Calculated properties

When CoAuGe2 in Pmn21 is calculated with MACE-MPA-0 (machine-learned potential), the volume is 16.0 Å³ per atom.
We ran PBE on Si substituting for In in thortveitite-type In2Ge2O7 in C2/m (1 in 6) and found that its substitution energy is -1.37 eV.
We ran MACE-MPA-0 (machine-learned potential) on a boron-on-nitrogen substitution in Ti4C3N in R-3m, No. 166 (1-in-4 replacement) and found that its substitution energy is 2.98 eV.
We ran LDA on an ordered Na0.75Li0.25S(11-20) slab in P-6m2, No. 187 (4.3 Å thick) and found that its ionization potential is 3.94 eV.
When a (110)-oriented film of CoFe (thickness ~10 Å, Ga replacing the outermost Fe atoms) is calculated with r2SCAN, the density of states within about 0.2 eV of the Fermi level is 0.341 states/eV per atom, the spin polarisation near the Fermi level is 1.87 % and the largest spin moment on one atom is 3.041 μB.
We ran LDA on Sc2Ge2S5 in P-3m1, No. 164 and found that its volume is 19.4 Å³ per atom.
When the (110) surface of TaNb3 in Fm-3m (7.0 Å film) is calculated with PET-OMAD-S (machine-learned potential), the surface energy is 2.19 J/m².
We ran optB88-vdW on a Zr2Ga(100) slab in I4/mcm, No. 140 (9.9 Å thick) and found that its density of states within about 0.2 eV of the Fermi level is 0.993 states/eV per atom.
When a hexagonal WC(11-20) slab (8.8 Å thick) is calculated with PET-MAD-S 1.6 (machine-learned potential), the surface energy is 3.97 J/m². As measured, WC (P-6m2) has a mean surface energy of 2.8 J/m².
We ran PET-OMat-S (machine-learned potential) on RuNiGe2 in Pmn21, No. 31 and found that its shear modulus (Hill average) is 68.72 GPa, its Young's modulus (Hill average) is 179.8 GPa, its Poisson's ratio (Hill average) is 0.308, its longitudinal speed of sound in a polycrystal is 5.320 km/s, its transverse speed of sound in a polycrystal is 2.801 km/s and its elastic Debye temperature is 382.8 K.
We ran HSE06 on a sheet of Ti3SnS8 and found that its theoretical widest gap near the Fermi level is 0.608 eV and its theoretical gap between filled and empty levels is 0.608 eV.
When the (11-20) surface of InGa4As4Sb in R3m (8.3 Å film) is calculated with r2SCAN (remark: doubtful: it includes the strain energy of another functional's geometry), the surface energy is 0.57 J/m².